Simulation summary

| Crystal | Space group | System | Functional | Remark | Result |
|---|---|---|---|---|---|
| As1 Mn1 Ni14 | P4/mmm, no. 123 | - | r²SCAN | - | density of states within about 0.4 eV of the Fermi level 1.000 states/eV per atom; spin polarisation near the Fermi level -64.52 %; largest spin moment on one atom 3.635 μB |
| In2 Sc3 Te6 | C2/m, no. 12 | (110) surface, film 11.9 angstroms in thickness | r²SCAN+rVV10+SOC | - | ionization energy 4.81 eV |
| Ba1 Bi1 Cu1 Se3 | P21/m, no. 11 | - | HSE | - | formation energy -1.03 eV/atom |
| Al4 La2 Pt3 Sn1 | P-4m2, no. 115 | - | r²SCAN | - | lattice constant a 4.382 Å; lattice constant c 10.62 Å |
| S4 Sn1 Zr1 | C2/c, no. 15 | 2D sheet, 1-layer slab | r²SCAN+D3(BJ) | - | formation energy -1.09 eV/atom |
| Ge1 Y1 | Pnma, no. 62 | (100) surface, film 7.9 angstroms in thickness | HSEsol | - | density of states within about 0.2 eV of the Fermi level 0.569 states/eV per atom |
| Hf2 N5 Ti1 V2 | R3m, no. 160 | H at the N position (H_N) (site 1 of 5), substitution level 1/20 | r²SCAN | doubtful: the cells may be in different spin or electronic states, so their differences needn't come from the stated change | net spin moment of the cell 14.61 μB |
| ordered In0.5Ga0.5AlS3 | R3, no. 146 | Sn at the Al position (Sn_Al) (site 1 of 2), substitution level 1/6 | GGA-PBEsol | doubtful | net spin moment of the cell 0.248 μB; largest spin moment on one atom 0.046 μB |
| tetragonal YC2 | - | S at the C position (S_C), 6.25% S-doped | r²SCAN+SOC | - | density of states within about 0.4 eV of the Fermi level 0.236 states/eV per atom |
| H2 La1 O4 Yb1 | Pm, no. 6 | - | HSE | - | hole mass (harmonic mean over directions) 1.890 m_e |
| Ge2 La1 Pd1 Zn1 | I-4m2, no. 119 | (100) surface, film 6.3 angstroms in thickness | MS-PBEl | doubtful: the cell's symmetry or starting geometry may have kept it from a lower structure | density of states within about 0.2 eV of the Fermi level 0.552 states/eV per atom |
| Br3 Cd1 Tl1 | Pnma, no. 62 | (010) surface, film 8.2 angstroms in thickness | HSE | doubtful: a label or description may not fit the structure that was computed | ionization energy 7.18 eV |
| Hg1 Se2 Tl2 | Pbam, no. 55 | - | GGA-PBEsol | - | calculated band gap 0.30 eV |
| Zn5Se3Te2 | R3m | (11-20) surface, 4.1 Å film | HSE | - | calculated band gap 3.31 eV |
| 211 MAX phase Ta2AlC | - | (10-10) surface, film 10.6 angstroms in thickness | r²SCAN+SOC | doubtful: it includes the strain energy of another functional's geometry | surface energy 3.16 J/m2 |
| Ag1 Cu1 Ge2 La1 | I-4m2, no. 119 | neutral Ag on the Cu site (Ag_Cu), supercell of 25 atoms | HSE | - | density of states within about 0.4 eV of the Fermi level 0.222 states/eV per atom |